Simulation summary

At the DFT-PBE level, Zn substituting for B in calcite-type GaBO3 in R-3c (1 in 8) shows a net spin moment of the cell of 1 μB and a largest spin moment on one atom of 0.177 μB. According to SevenNet-l3i5 (machine-learned potential), TaV3P4 in Cm has a bulk modulus of 181 GPa. At the DFT-PBEsol level, the (110) facet of beta-Mg2O7P2 in C2/m (t_film = 15.0 Å) shows a theoretical smallest direct gap of 5.070 eV. According to DFT (r2SCAN), cubic BrH4N in P-43m has a formation energy of -0.6 eV per atom. When BrH4N (solid, Pm-3m) is measured, the formation enthalpy is -270.8 kJ/mol, or -0.4678 eV/atom (298 K).